Q: What does GAM give for the point defect Te_{Sb} in BaMg2Sb2 in C2/c (substitution level 1/16)?
A: The largest local spin magnetic moment μ_spin is 0.019 Bohr magnetons.

Q: What does LDA give for a neutral N interstitial in IrCu2Al3 in P4/mmm (24-atom cell)?
A: The density of states within about 0.4 eV of the Fermi energy is 0.283 states/eV per atom.

Task: estimate the HSE06+D3(BJ) result for Nb2CSSe in P3m1.
Answer: density of states within about 0.2 eV of the Fermi energy 0.185 states/eV per atom

Q: What does SG4 give for the (10-11) surface of PdAu2 in R-3m (6.1 Å film) (remark: doubtful: it includes the strain energy of another functional's geometry)?
A: The surface energy γ is 1.56 J/m².

Q: What does r²SCAN give for CuAg3TiTe4 in I222?
A: The E_form is -0.35 eV atom⁻¹.

Task: estimate the N12-SX result for HfSn3O8 in Cm.
Answer: calculated largest eigenvalue gap in the neighborhood of the Fermi level 4.296 eV and calculated energy gap between occupied and unoccupied states 4.296 eV

Q: What does GGA-PBEsol give for a (110) slab of TiMnCoGe in F-43m (8.1 Å thick)?
A: The surface energy γ is 2.32 J/m².

Q: What does optB86b-vdW give for the point defect Cd_{In} (site 2 of 2) in Mg12PtIn3 in P4/mmm (substitution level 1/6)?
A: The density of states within about 0.4 eV of the Fermi energy is 0.419 states/eV per atom.